SiO2 on the polar faces of GaN, N atom (bonded to 4 Ga at 1.96 to 2.00 Å; 2.9 Å from the defect's centre; 1.6 Å into the GaN from the interface at the Ga face (0001) of GaN) at an N vacancy (charge -1; 3.9 Å into the GaN from the interface at the Ga face (0001) of GaN) in a stack / HSE06 hybrid DFT (remark: one small model of the interface) / ground-state intrinsic atomic orbital charge q_IAO of N: -0.86 e
SiO2 on the Si3N4 substrate, N atom (bonded to 2 Si at 1.62 to 1.65 Å with an angle of 135°; 3.4 Å from the defect's centre; 2.6 Å into the amorphous Si3N4 from the interface) at a Si dangling bond (backed by two N and one O) with As in place of the Si (charge -1; spin moment 1 μB; 0.1 Å into the amorphous Si3N4 from the interface) in a stack / HSE06 hybrid DFT (remark: one small model of the interface) / ground-state intrinsic atomic orbital charge q_IAO of N: -1.17 e
pseudomorphic Al0.25Ga0.75N/GaN(0001), N atom (bonded to 3 Ga at 1.91 to 1.95 Å and 1 Al at 1.92 Å; 2.3 Å from the defect's centre; 6.1 Å into the Al0.25Ga0.75N from the interface at the Ga face (0001) of GaN) at interstitial H (charge -1; 4.8 Å into the Al0.25Ga0.75N from the interface at the Ga face (0001) of GaN) in a stack / HSE06 hybrid DFT (remark: one small model of the interface; the alloy is an ordered stand-in) / ground-state intrinsic atomic orbital charge q_IAO of N: -0.90 e